Computed values

At the HSE06 ΔSCF level, a Zr atom (bonded to 6 O at 2.06 to 2.22 Å; 2.2 Å from the defect's centre; 1.4 Å into the orthorhombic Hf0.5Zr0.5O2 from the interface) at an O vacancy (charge 0; at the interface) in a stack of (100)-oriented orthorhombic Hf0.5Zr0.5O2 on amorphous Al2O3 (remark: atoms' shifts narrowly missed their lab check; one small model of the interface; the alloy is an ordered stand-in) shows a ΔBE (Zr 3d, same atom, with defect minus without) of -1.22 eV.
At the PBEsol ΔSCF on HSE06 geometries level, a Zr atom (bonded to 7 O at 1.99 to 2.71 Å; 6.9 Å from the defect's centre; 1.3 Å into the orthorhombic Hf0.5Zr0.5O2 from the interface) at interstitial H (charge +1; 1.0 Å into the amorphous SiO2 from the interface) in a stack of (100)-oriented orthorhombic Hf0.5Zr0.5O2 on amorphous SiO2 (remark: atoms' shifts narrowly missed their lab check; one small model of the interface; the alloy is an ordered stand-in) shows a ΔBE (Zr 3d, same atom, with defect minus without) of 0.12 eV, a Zr 3d chemical shift due to initial-state effects, relative to the same atom in the defect-free system of 0.12 eV and a Zr 3d chemical shift due to final-state effects, relative to the same atom in the defect-free system of 0.00 eV.